Computed values

We ran OFR2 on neutral interstitial antimony (Sb_i) in AlNb2Sb3 (P-4m2) (24-atom host supercell, chemical potentials taken from the elemental phases) (remark: doubtful: it includes the strain energy of another functional's geometry) and found that its ΔEf is 5.50 eV.

We ran PBEsol on a neutral platinum vacancy (V_Pt) (site 3 of 4) in GaPt9Hf2 (P4/mmm) (24-atom host supercell, chemical potentials taken from the elemental phases) and found that its ΔEf is 2.41 eV.

When a neutral hafnium-on-titanium antisite defect (Hf_Ti) in TiHf2Te6 (R-3) (36-atom host supercell, chemical potentials taken from the elemental phases) is calculated with PET-OMat-S (machine-learned potential) (remark: doubtful: it includes the strain energy of another functional's geometry), the ΔEf is -0.38 eV.

We ran HSE06 on a neutral selenium vacancy (V_Se) (site 1 of 2) in Sc4GeSe3 (I4/mmm) (32-atom host supercell, chemical potentials taken from the elemental phases) (remark: doubtful: it includes the strain energy of another functional's geometry) and found that its ΔEf is 4.07 eV.

When a neutral scandium vacancy (V_Sc) in AuNi4Sc (F-43m) (24-atom host supercell, chemical potentials taken from the elemental phases) is calculated with PBEsol, the ΔEf is 5.29 eV.

When a neutral palladium vacancy (V_Pd) (site 1 of 4) in Au2Pd9Pt (P4/mmm) (24-atom host supercell, chemical potentials taken from the elemental phases) is calculated with r2SCAN+SOC (remark: doubtful: it includes the strain energy of another functional's geometry), the ΔEf is 1.13 eV.

When a neutral aluminum vacancy (V_Al) in AlCu3Ca4 (Pmm2) (32-atom host supercell, chemical potentials taken from the elemental phases) is calculated with r2SCAN+D3(BJ)-ATM, the ΔEf is 0.81 eV.

We ran PBEsol on a neutral silicon vacancy (V_Si) (3-fold site) in Cu4Sc3Si4 (C2/m) (33-atom host supercell, chemical potentials taken from the elemental phases) and found that its ΔEf is 3.10 eV.

We ran r2SCAN on a neutral strontium-on-bismuth antisite defect (Sr_Bi) (site 2 of 2) in BiSr3O6 (R-3) (40-atom host supercell, chemical potentials taken from the elemental phases) and found that its ΔEf is 3.07 eV.

When a neutral molybdenum vacancy (Vac_Mo) (next to 3 Mo and 11 V) in Mo3V13 (Amm2) (32-atom cell, Mo-rich growth conditions) is calculated with WC (remark: doubtful: it includes the strain energy of another functional's geometry), the ΔEf is 3.25 eV.

When a neutral cadmium vacancy (V_Cd) in CdPb2S3 (P-3m1) (24-atom host supercell, chemical potentials taken from the elemental phases) is calculated with PET-OMat-S (machine-learned potential), the ΔEf is 2.09 eV.

We ran HSE06 on a neutral platinum-on-ruthenium antisite defect (Pt_Ru) in PtRuHfSi2 (I-4m2) (45-atom host supercell, chemical potentials taken from the elemental phases) (remark: doubtful: it includes the strain energy of another functional's geometry) and found that its ΔEf is 0.36 eV.

We ran r2SCAN+D3(BJ)-ATM on a neutral arsenic vacancy (V_As) (site 1 of 4) in ordered Ga0.125Al0.875As0.5Sb0.5 (R3m) (48-atom host supercell, chemical potentials taken from the elemental phases) (remark: doubtful: it includes the strain energy of another functional's geometry) and found that its ΔEf is 4.67 eV.

When neutral interstitial carbon (C_i) in CeC3O6H3 (R3m) (26-atom host supercell, chemical potentials taken from the elemental phases) is calculated with MACE-MPA-0 (machine-learned potential), the ΔEf is 2.42 eV.

When a neutral nickel vacancy (V_Ni) in NiCoLa2N (P4/mmm) (30-atom host supercell, chemical potentials taken from the elemental phases) is calculated with AM05 (remark: doubtful: it includes the strain energy of another functional's geometry), the ΔEf is 0.14 eV.

We ran r2SCAN on neutral hydrogen in an interstitial position (H_i) in Rb3As2 (C2/c) (30-atom cell, As-rich growth conditions) and found that its ΔEf is -0.29 eV.

We ran r2SCAN on a neutral hafnium vacancy (V_Hf) (site 3 of 3) in Zr3Hf3CN3 (P1) (30-atom host supercell, chemical potentials taken from the elemental phases) and found that its ΔEf is 3.02 eV.

We ran PET-MAD-S 1.6 (machine-learned potential) on a neutral Si-on-Sn antisite (site 2 of 2) in SnSi5 (P3m1) (36-atom cell, Sn-rich) and found that its ΔEf is -0.79 eV.

We ran r2SCAN on a neutral carbon vacancy (V_C) (next to 1 Cr, 3 Hf and 2 Ti) in CrTiHf4C4 (C2/m) (30-atom host supercell, chemical potentials taken from the elemental phases) and found that its ΔEf is 2.22 eV.

When a neutral yttrium vacancy (V_Y) in AgYSr2Se4 (P2/m) (32-atom host supercell, chemical potentials taken from the elemental phases) is calculated with r2SCAN, the ΔEf is 7.91 eV.

We ran r2SCAN on a neutral cadmium-on-tellurium antisite defect (Cd_Te) (site 1 of 2) in ordered CdSe0.75Te0.25 (P3m1) (48-atom host supercell, chemical potentials taken from the elemental phases) (remark: doubtful) and found that its ΔEf is 3.14 eV.

When a neutral potassium vacancy (V_K) in K2SiH6 (P-3m1) (54-atom host supercell, chemical potentials taken from the elemental phases) is calculated with PET-OMat-S (machine-learned potential), the ΔEf is 1.60 eV.

We ran r2SCAN on a neutral carbon vacancy (V_C) (3-fold site) in PbC4O4 (I4_1/amd) (36-atom host supercell, chemical potentials taken from the elemental phases) and found that its ΔEf is 1.72 eV.

When a neutral zinc-on-platinum antisite defect (Zn_Pt) (4-fold site) in Zn4PdPt3Ba2 (P-4m2) (30-atom host supercell, chemical potentials taken from the elemental phases) is calculated with r2SCAN+D3(BJ)-ATM, the ΔEf is 1.39 eV.